| Crystal | Space group | Case | Functional | Remark | Average distance from each atom to its closest neighbor [Å] | Film thickness measured between the outermost atomic centers [Å] | Closest atom–atom distance [Å] |
|---|---|---|---|---|---|---|---|
| NiCo<sub>2</sub>Fe<sub>4</sub>Mn<sub>3</sub> (110) surface | Pmmm | 4.0 Å thick film | GGA-PBEsol | doubtful | 2.358 | 3.054 | 2.283 |
| KSr2RuO5 | Immm | (010) surface, 12.2 Å film | r²SCAN | not the ground state | 2.128 | 11.54 | 1.883 |